Calculated properties

crystal & space group & case & theory & remark & result \\
\hline
Al$_5$Cu$_2$Ni$_2$Ru & - & film, in (110) orientation,, about 8 Å thick (on the ordered crystal's own axes), with In for the outermost Al & HSE12s & - & E$_{vac}$ − E$_F$ 4.2 eV \\
VWSn & I4/mmm & - & r²SCAN & - & density of states within about 0.2 eV of the Fermi energy 0.881 states/eV per atom; modulus of rigidity (Hill average) 56.48 GPa; Young's modulus E in the Hill approximation 151.0 GPa; C$_{11}$ 224.8 GPa; C$_{12}$ 119.4 GPa; C$_{13}$ 124.7 GPa \\
Co4AsSb3 & Pmm2 & neutral As interstitial, 32-atom cell, from the pure elements & GGA-PBEsol & doubtful: a label or description may not fit the structure that was computed & ΔE$_f$ 2.6 eV \\
Rb2Mg2BiAs & Imma & - & SCAN+rVV10 & doubtful: it includes the strain energy of another functional's geometry & enthalpy of mixing ΔH$_{mix}$ from the P4/nmm end members RbMgAs and RbMgBi 18.95 meV per atom \\
Sc$_3$Te$_4$ & No. 65 & $\mathrm{La_{Sc}}$ center (site 1 of 2), 1 in 12 & GGA-PBEsol & - & energy of substitution -0.2 eV \\
cubic Laves phase Ir$_2$Sc & - & neutral $\mathrm{V_{Ir}}$ center, 24-atom cell & TPSS & - & density of states within about 0.4 eV of the Fermi energy 0.806 states/eV per atom \\
Ag2ClI & I-42d & - & PET-OMAD-S (machine-learned potential) & - & bulk elastic modulus 35 GPa \\
W$_2$VSi$_6$ & No. 21 & neutral $\mathrm{Va_{V}}$ center, 36-atom cell, from the pure elements & LDA & doubtful: it includes the strain energy of another functional's geometry & ΔE$_f$ 3.2 eV \\
(110) Nb$_5$Se$_4$ surface & No. 87 & 13.9 Å film & HSE03 & - & density of states within about 0.2 eV of the Fermi energy 0.361 states/eV per atom \\
Al$_4$Ga$_4$Te$_3$Se$_5$ & No. 156 & $\mathrm{Cl_{Se}}$ center (site 2 of 5), 1 in 20 & rVV10 & doubtful & energy of substitution 0.5 eV \\
Cd$_9$Se$_3$Te$_5$S & No. 157 & close pair & HSE06 & - & calculated largest eigenvalue gap in the neighborhood of the Fermi level 1.073 eV; calculated gap between the highest occupied and lowest unoccupied levels 1.073 eV; pair association energy (negative favors association) 0.103 eV \\
InNaSeTe & No. 9 & $\mathrm{Bi_{Te}}$ center, 1 in 8 & DD-r2SCANH & doubtful & calculated largest eigenvalue gap in the neighborhood of the Fermi level 1.742 eV \\